Computed values

[PBEsol] sodium adatom on tungsten (110) (remark: the same calculation in r2SCAN+rVV10 missed its lab check on barriers): hopping diffusion barrier in the easiest direction = 0.049 eV
[PBEsol] a single Co adatom on two layers of pseudomorphic Nb on Mo(110) (remark: not checked against measurements; functionals disagree on its spin; the added element's arrangement is assumed): hopping diffusion barrier in the easiest direction = 0.427 eV
[RPBE] yttrium adatom on aluminum (100) (remark: the same calculation in r2SCAN+rVV10 missed its lab check on barriers): hopping diffusion barrier in the easiest direction = 0.433 eV, barrier for exchange with a surface atom = 0.258 eV
[RPBE] zirconium adatom on tantalum (110) (remark: the same calculation in r2SCAN+rVV10 missed its lab check on barriers): hopping diffusion barrier in the easiest direction = 0.286 eV
[PBEsol] gold adatom on iridium (100) (remark: the same calculation in r2SCAN+rVV10 missed its lab check on barriers): hopping diffusion barrier in the easiest direction = 0.647 eV
[r2SCAN+rVV10] single adatom of Mo on the Pt(111) substrate capped with one pseudomorphic Ru layer (remark: not checked against measurements; the program warned about an electronic state; the slab's magnetism may be an artefact; the added element's arrangement is assumed): hopping diffusion barrier in the easiest direction = 0.394 eV, barrier for exchange with a surface atom = 0.745 eV
[r2SCAN+rVV10] single Co adatom on Cu(111) with 0.25 ML Ru substituted into the top layer (remark: not checked against measurements; the slab's magnetism may be an artefact; the added element's arrangement is assumed): hopping diffusion barrier in the easiest direction = 0.323 eV
[r2SCAN+rVV10] a single Co adatom on Au(111) under 3% of biaxial tension (remark: not checked against measurements): hopping diffusion barrier in the easiest direction = 0.109 eV, barrier for exchange with a surface atom = 0.434 eV
[rev-vdW-DF2] Ti adatom on bare WC(0001), W-terminated (remark: the same calculation in r2SCAN+rVV10 missed its lab check on barriers): hopping diffusion barrier in the easiest direction = 0.123 eV
[RPBE] single W adatom on O-covered Rh(111) (θ_O = 0.25 ML) (remark: not checked against measurements; the adatom is metastable, as it's lower once it enters or rearranges the surface; it may sink or react before it hops; the added element's arrangement is assumed): hopping diffusion barrier in the easiest direction = 0.233 eV